[r2SCAN, for the best-conducting or the mean polarisation] Y2ON [I41/amd]: energy of the lowest plasmon for the best-conducting or the mean polarisation = 2.70 eV
[DFT-PBEsol] rock-salt BaPo: density = 6.49 g/cm³, energy above competing phases = -229 meV/atom [experiment: density = 6.3 g/cm³ (halite type)]
[DFT-r2SCAN] Ca6CuSn2N [Fm-3m, No. 225]: net magnetic moment = 0.00 μB per atom
[DFT-r2SCAN] RuB (103) surface [I41md, No. 109]: surface energy = 2.66 J/m²
[the Bethe-Salpeter equation (on r2SCAN's bands)] Te2O5 [P21, No. 4]: binding energy of the lowest singlet exciton by the Bethe-Salpeter equation = 0.587 eV, height of the first bright exciton above the lowest singlet = 100 meV, separation of the lowest singlet from the first that isn't dark = 0.000 meV, total oscillator strength of the first bright exciton = 0.43 per nm³, best-polarised oscillator strength of the first bright exciton = 1.3 per nm³, height of the lowest singlet exciton above the lowest triplet = 166.3 meV
[phonons alone in PBEsol, with the spins held in order, at 300 K] Fe2Co3Al [P-3m1, No. 164]: phonon-limited resistivity at 300 K = 5.06 μΩ cm, phonon-limited mean free path of electrons at 300 K = 27.8 nm
[DD-r2SCANH with spin-orbit coupling] TlPS4 [I-4, No. 82]: calculated band gap = 2.55 eV
[DFT-r2SCAN] PtSnO4 [P2/c]: formation energy = -1.19 eV per atom
[r2SCAN+rVV10] AuIn4Te2 [P-3m1]: formation energy = -0.23 eV per atom
[PBEsol against the same mixture relaxed again] Mg4W3Mo3O16 [P3m1, No. 156], compare: mixture: energy in PBEsol above the mixture of its competing phases = 2 meV per atom
[DFT (LDA)] LiCd3 [Pm-3m, No. 221]: shear modulus = 18 GPa, Young's modulus = 50 GPa
[r2SCAN+rVV10] CaGeAs2 [I-42d, No. 122]: calculated band gap = 0.63 eV
[DFT-r2SCAN] LiAuZn2 [Fm-3m], (221) surface: surface energy = 1.04 J/m²
[DFT-r2SCAN] AlVO4 [C2/m, No. 12]: formation energy = -2.85 eV per atom
[r2SCAN+U+rVV10] Ni6GeO8 [Cmmm, No. 65]: formation energy = -1.33 eV per atom
[DFT-HSE06] Ba4Pb4Ti3Nb4O24 [Cm, No. 8]: formation energy = -2.65 eV per atom
[Ziman's formula (on r2SCAN's electron-phonon coupling, with PBEsol's spin-orbit correction)] Sc2SnTe [R-3m, No. 166], spin-orbit: if heavy: rise of the phonon-limited resistivity with temperature at 300 K in r2SCAN, with any correction for spin-orbit coupling = 0.368 % per K
[PBEsol, for the best-conducting or the mean polarisation] AlTi2O4 [Fd-3m, No. 227], wavelength: 633, thickness: 10: energy of the lowest plasmon for the best-conducting or the mean polarisation = 2.65 eV
[Boltzmann equation in r2SCAN+rVV10] NiPtS2Cl2 [R-3m, No. 166]: share of the lattice thermal conductivity that is tunnelling between modes at 300 K by the Boltzmann equation in r2SCAN = 0.34 %, mean width of the phonons, as a share of their frequency, in r2SCAN with dispersion forces at 300 K = 0.7 %
[r2SCAN+rVV10] Ba4Bi3HgO12 [R-3c, No. 167]: resistivity times mean free path = 60.6 10⁻¹⁶ Ω m², resistivity times mean free path, along the best axis = 58.2 10⁻¹⁶ Ω m², resistivity times mean free path, along the worst axis = 61.9 10⁻¹⁶ Ω m², spin polarisation of the current, negative for the minority spin = 0.00 %
[derived from AMSET without the carriers' screening of phonons (r2SCAN's bands fitted to HSE06's, with spin-orbit coupling), and from the phonons' Boltzmann equation (r2SCAN+rVV10)] As2Se3 [C2/m, No. 12]: peak figure of merit with holes at 300 K for the calculated lattice = 0.30
[DFT-r2SCAN] RbNa2PO4 [Pna21, No. 33]: electronic permittivity = 2.36, lowest optical vibration at Γ = 43 cm⁻¹, highest vibration at Γ, with the longitudinal shift = 1094 cm⁻¹, mean frequency of the polar vibrations = 161 cm⁻¹
[DFT-HSE06] BaThO3 [Pnma, No. 62]: net magnetic moment = 0.00 μB per atom
[r2SCAN+D4] Zr4N3Cl2 [P-3m1, No. 164]: net magnetic moment = 0.00 μB per atom
[HSE06+D3] Zn4AlSbTe4 [R3m, No. 160]: calculated least direct gap = 2.16 eV, density = 5.52 g/cm³, energy above competing phases = 8 meV/atom
[DFT-r2SCAN] Sc8Hf3TaN12 (10-11) surface [P63/mmc, No. 194]: surface energy = 3.32 J/m²
[r2SCAN+rVV10] Nd5Bi3 [P63/mcm, No. 193] (remark: 4f moments left out): net magnetic moment = 0.00 μB per atom
[r2SCAN+U] MoO3 [Ima2]: density = 4.32 g/cm³ [experiment: MoO3 (Pnma): density = 4.7 g/cm³ (298 K)]
[phonons at Γ and the response to a field (r2SCAN+rVV10)] Te7S2 [C2, No. 5], temperature: 300, bands: hse06, carriers: holes, doping: 19: static permittivity, as AMSET was given it = 25.1, polar phonon's effective energy = 13 meV
[DFT-r2SCAN] MnCo [Pm-3m]: volume = 11.5 Å³ per atom
[r2SCAN+rVV10] BaSr2V2O8 [R-3m, No. 166]: volume = 14.3 Å³ per atom
[r2SCAN+D4] SiB2C4SOClF27 (1-11) surface [P1, No. 1]: surface energy = 0.07 J/m²